Computed values

ZrTiNi2Ge4 (space group P4mm), As(Ge) (site 1 of 3), 1/16 substitution
functional: r2SCAN+rVV10
near-Fermi-level density of states (DOS, window half-width ≈ 0.4 eV): 0.652 states/eV per atom

WMo2S4Te2 (space group Cm)
functional: PET-OMat-S+D3(BJ) (machine-learned potential)
remark: without LO-TO splitting
maximum zone-center phonon frequency (no LO-TO splitting): 431 1/cm